DFT results

Q: What does r2SCAN on HSE06 geometries give for a nitrogen–gallium divacancy in wurtzite gallium nitride (#186) (charge +1, spin 1/2, about C1 symmetry, nucleus: N with 3 Ga at 1.85 to 1.87 Å, 3.45 Å from the atom with the most spin, mean of 2 alike) (remark: in a test radical the isotropic part was over 25% off the all-electron value)?
A: The isotropic part of the nitrogen-14 hyperfine tensor is 6.56 MHz and the ¹⁴N anisotropic hyperfine constant b (A∥ = a + 2b) is 2.68 MHz.

Q: What does HSE06 give for Zn on Si's site in β-Si3N4 (P63/m) (charge -1, spin 1/2, about Cs symmetry, nucleus: N with 2 Si at 1.74 Å and 1 Zn at 1.99 Å, with the most spin)?
A: The isotropic part of the nitrogen-14 hyperfine tensor is 26.5 MHz, the ¹⁴N anisotropic hyperfine constant b (A∥ = a + 2b) is 36.2 MHz, the e²Qq/h (¹⁴N) is 4.54 MHz, the ηQ is 0.56, the spin density integrated over the atom's Voronoi cell is 0.742 electrons and the local s-channel spin population (PAW-sphere projection) is 0.019 electrons.